Simulation summary

With r2SCAN+rVV10, we obtain for the (100) surface of orthorhombic OsB2 (space group Pmmn) (8.6 Å film) an E_vac − EF of 5.18 eV.
Calculations on the (112̄0) surface plane of ordered CuTe₀.₅Se₀.₅ (space group P6̄m2) (4.1 Å thick film) with PBE yield an E_vac − EF of 5.00 eV.